compound & space group & case & theory & remark & result \\
\hline
the reaction CH3C(C)C(C)CH* → CH3CC* + CHCC* on Ru(10-11) & - & - & optB88-vdW//rev-vdW-DF2 & the same calculation in rev-vdW-DF2 missed its lab check & transition-state energy relative to the adsorbed reactant 0.81 eV \\
zincblende SiC & - & $\mathrm{W_{i}}$ center & HSE06 & - & shortest W–C separation, defect charge +4 1.82 Å; shortest W–C separation, defect charge +3 1.91 Å; shortest W–C separation, defect charge +2 1.83 Å; shortest W–C separation, defect charge +1 1.81 Å; shortest W–C separation, defect charge 0 1.81 Å \\
substitutional N on the O site in amorphous In-Zn-O (In:Zn = 1:2) & - & at an O site originally bonded to Zn at 1.96 Å, Zn at 2.03 Å, In at 2.06 Å, In at 2.46 Å, Fermi level at the conduction band minimum, against ½N2 and ½O2 & HISS & a learned potential made the glass; not checked against measurements, and a related check on crystals missed; a single hole may be bound too weakly; one site in one model & formation energy in charge state 0 4.66 eV \\
gas-phase reaction SiH2(NHtBu)2 → SiH2(NH2)(NHtBu) + Me2C=CH2 & - & - & PBE0-D3(BJ) & not checked against measurements & ΔH_298K for the reaction 69.6 kJ mol⁻¹; ΔS$_{rxn}$ at 298 K and 1 bar 194 J/(mol K) \\
aqueous conversion of [In(C3H6NO2)(H2O)4]²⁺ (octahedral, singlet, ligand bound by 1 amine N and 1 carboxyl O) to [In(C3H7NO2)(OH)(H2O)5]²⁺ (pentagonal bipyramidal, singlet, ligand bound by 1 carboxyl O, protonated at amine N) & - & balanced by liquid water; ligand, in any protonation state: L-alaninate & PBE0-D3(BJ)/SMD//B3LYP-D4 with no outer waters & not checked against measurements & standard free energy change ΔG° at 25 °C 33.1 kJ mol⁻¹ \\
tungstenite (WS$_{2}$) & #194 & $\mathrm{Al_{W}}$ center, with the pure elements as reservoirs & r2SCAN+rVV10 with HSE06 band edges & a lower state may be missing; not checked against measurements & midgap formation energy 2.58 eV; favoured charge state with the Fermi energy at the middle of the band gap -1 e \\
the aqueous equilibrium [Co(C2H7O7P2)(H2O)4]⁺ ⇌ [Co(C2H6O7P2)(H2O)4] + H⁺ & - & ligand, in any protonation state: 1-hydroxyethane-1,1-diphosphonate & PBE0-D3(BJ)/SMD//B3LYP-D4 with no outer waters and a literature proton hydration energy & the same calculation in ωB97M-V/SMD missed its lab check; the method's mean absolute error on like measurements is 4.1 log units & pK_a at 25 °C -0.6 \\
SiO$_{2}$ on (001)-oriented Si$_{0.75}$Ge$_{0.25}$ strained to match the silicon lattice & - & Si dangling bond (backed by two Si and one Ge, a model of the Pb1 centre) (charge -1; 0.7 Å into the Si0.75Ge0.25 from the interface; nearest its centre are Si at 0.0 Å, Si at 2.3 Å and Si at 2.3 Å) in a stack & PBEsol on HSE06 geometries & atoms' shifts narrowly missed their lab check; one small model of the interface; the alloy is an ordered stand-in & initial-state Si 2p XPS shift produced by the defect at a single atomic site 0.0 Å from its center -1.05 eV; defect-induced Si 2p XPS binding energy shift in the initial-state approximation, averaged over 2 atoms located 2.3 Å from the center of the defect -0.50 eV; initial-state Ge 2p XPS shift produced by the defect at a single atomic site 2.4 Å from its center -0.52 eV; initial-state O 1s BE shift due to the defect for the atom with the lower of 2 distinct values 3.2 Å from its center -0.54 eV; defect-induced initial-state O 1s binding-energy shift for one atom 3.2 Å from the defect center (higher-valued of 2 site types at that distance) -0.41 eV; initial-state O 1s XPS shift produced by the defect at a single atomic site 3.3 Å from its center -0.38 eV \\
a-InGaZnO (In:Ga:Zn = 4:2:3) & - & In atom (bonded to 5 O; 3.43 Å from the defect) at an O vacancy holding one H (charge -1; as H on metal; the missing O was bonded to 2 In and 1 Zn; nearest metals In at 1.7 Å, In at 2.1 Å, Zn at 2.1 Å, In at 3.4 Å and In at 3.5 Å) & LAK on r2SCAN geometries & such values missed their lab check, which had only other elements; a learned potential made the glass; metals trap two of the electrons, and in HSE06 such forms are almost never as stable as charge +1 & C_Q (e²qQ/h) of ¹¹⁵In 177 MHz \\
gaseous TiBr & - & name: titanium monobromide & binary-encounter-Bethe (BEB) theory on Hartree-Fock orbitals with an ωB97M-V threshold & not checked against measurements; Hartree-Fock's electronic state may differ from DFT's & Maxwell-averaged electron ionisation rate coefficient ⟨σv⟩ at T$_{e}$ = 2 eV 1.1e-15 m³/s; Maxwell-averaged electron ionisation rate coefficient ⟨σv⟩ at T$_{e}$ = 3 eV 5.4e-15 m³/s; Maxwell-averaged electron ionisation rate coefficient ⟨σv⟩ at T$_{e}$ = 5 eV 2.4e-14 m³/s; Maxwell-averaged electron ionisation rate coefficient ⟨σv⟩ at T$_{e}$ = 10 eV 8.7e-14 m³/s \\
amorphous-phase Ga$_{2}$O$_{3}$ & - & O atom (bonded to 4 Ga; 2.85 Å from the defect) at an O vacancy (charge 0; the missing O was bonded to 3 Ga; nearest metals Ga at 1.5 Å, Ga at 1.7 Å, Ga at 2.0 Å, Ga at 2.8 Å and Ga at 3.1 Å) & HSE06 on r2SCAN geometries & such values missed their lab check; a learned potential made the glass & ¹⁷O NMR quadrupolar coupling parameter C_Q 3.14 MHz \\
amorphous indium-zinc oxide (2:1 In:Zn) & - & O atom (neighbours In at 2.13 Å (which has 6 O), In at 2.18 Å (3 O), In at 2.22 Å (5 O), In at 2.32 Å (5 O); 2.04 Å from the defect) at an O vacancy holding one H (charge -1; as H on metal; the missing O was bonded to 3 In and 1 Zn; nearest metals In at 1.8 Å, In at 2.0 Å, Zn at 2.1 Å, In at 3.2 Å and In at 3.4 Å) & r2SCAN & not checked against measurements; a learned potential made the glass; it may ionize in a larger cell; metals trap two of the electrons, and in HSE06 such forms are almost never as stable as charge +1; includes a lasting rearrangement of the glass; without the cell's charged background, about 0.2 eV higher per unit of positive charge; with the core hole its sign may differ & initial-state contribution to the O 1s binding energy shift from the average over O atoms in the defect-free film -0.01 eV; O 1s binding energy shift in the initial-state approximation, relative to the same atom without the defect 0.46 eV \\
magnesium-doped ZnO, hexagonal BN-like polymorph with planarity enforced, 16.7% cation-site doping & - & stress-free, one quasi-random Zn40Mg8O48 cell & HSE06 on r2SCAN+rVV10 geometries & not checked against measurements & valence band offset relative to the wurtzite phase (anion-aligned) 0.10 eV; E$_{CBM}$ − E$_{CBM}$(wurtzite), aligned at the anions 0.08 eV \\
interstitial Ru in amorphous Si$_{3}$N$_{4}$ & - & charge 0, mean over cells' lowest sites & r2SCAN+rVV10 on r2SCAN geometries & not checked against measurements; a learned potential made the glass; the guest binds to a flaw of the glass in some cells & insertion energy relative to bulk Ru 2.15 eV; formation energy with μ_Ru set to the energy of an isolated Ru atom -4.52 eV \\
Mo$_{3}$Si & #223 & randomly distributed Si_Mo substitutional defects, 3.1 per 100 lattice sites, or 4% of the Mo sites & r2SCAN on PBEsol geometries & - & DOS at E$_{F}$ 0.47 states/(eV atom) \\
CH$_{3}$CH$_{2}$CH$_{2}$CH$_{2}$* → CH$_{3}$CH$_{2}$CH$_{2}$CH* + H* on Al/Ni-terminated NiAl(110) & - & - & r2SCAN+rVV10//rev-vdW-DF2 & not checked against measurements & reaction energy for separately adsorbed reactants and products 0.18 eV \\
interstitial C at the coincidence interface of NiAl(110) with bcc Ta(110) & - & one solute atom per 0.70 nm², matched at 2:3 surface cells, rotated by 0°, Ta strained by 0.1% and 0.1% & PBEsol & the same calculation in r2SCAN missed its lab check; an idealized interface, with no sites tried inside the Ta; the conductor would break within itself first & ΔW$_{sep}$ per solute atom (Rice-Wang), solute on the Ta fracture surface, negative for embrittlement -0.52 eV \\
InGaZnO$_{4}$ & #10 & ($\mathrm{F_{i}}$ + $\mathrm{H_{i}}$) complex, with its cations ordered, net spin 1 μB at charge +1 and 0 μB at charge 0 & r2SCAN & the same atoms are lower as another defect; one charge would lose its carrier to a band & mass-weighted atomic displacement between the relaxed +1 and 0 charge states 3.30 amu^½ Å; maximum atomic displacement between charge states +1 and 0 0.23 Å \\
antiparallel SnS$_{2}$ homobilayer with the stacking sequence AbC AcB & - & under a vertical pressure of 2 GPa, sites lettered from the bottom, anions in capitals & rev-vdW-DF2 with spin-orbit coupling & not checked against measurements & average electrostatic potential at the top-layer atoms relative to the bottom-layer atoms 41.2 mV \\
amorphous-phase In$_{2}$O$_{3}$ & - & O atom (bonded to 3 In at 2.04 to 2.10 Å) (the 2nd highest in coupling of 3 such), defect-free, quenched sample 1 & r2SCAN with semicore states & such values missed their lab check; a learned potential made the glass & ¹⁷O NMR quadrupolar coupling parameter C_Q 3.77 MHz \\
near-interfacial V_O in an amorphous SiO$_{2}$/InGaZnO$_{4}$ bilayer, both layers amorphous & - & 5.9 Å into the amorphous SiO2 from interface 2, total charge 0, reaction: Si-Si + HF → Si-F + H-Si & RPBE & one path at one site in one model; may include a change elsewhere in the stack; not checked against measurements & apparent reaction barrier measured from the isolated neutral site and gaseous HF 1.85 eV; E$_{FS}$ relative to neutral site + HF(g) 0.23 eV \\
a-SiO$_{2}$ (4.1 OH/nm²) & - & reaction [C4H10O3P]* + Ru(PhEt)(Et-chd) → [C4H10O3P]Ru(PhEt)* + Et-chd (Ru(PhEt)(Et-chd) = (1-ethyl-1,4-cyclohexadiene)(ethylbenzene)ruthenium) at a full inhibitor layer of butylphosphonic acid (bound by BuPO3H2 + OH* → PC4H10O3* + H2O; 3.4 per nm²), 1.45 nm² cell & r2SCAN+rVV10 & not checked against measurements; one patch of a glass that a learned potential made; the slab has a lower form & reaction energy to the fully separated products, referenced to the separated reactants 2.77 eV \\
unmodified gold (111) & - & ordered monolayer of the thiol C8H18S (R-SH → RS* + ½ H2, R = octyl), 3.92 molecules per nm², 2 per cell & BEEF-vdW on rev-vdW-DF2 geometries & this kind of calculation missed its lab check; without the metal adatoms that real thiolates bind; such changes were mostly too negative; without the herringbone reconstruction & Φ$_{coated}$ − Φ$_{uncoated}$ -1.17 eV \\
pair of neutral Y and Re atoms in vacuum & - & lowest electronic state found, relative to the separate atoms & scalar-relativistic Hartree-Fock & not checked against measurements & pair potential V(r) at r = 0.8 Å 612.5 eV; pair potential V(r) at r = 0.9 Å 373.1 eV; pair potential V(r) at r = 1 Å 229.5 eV \\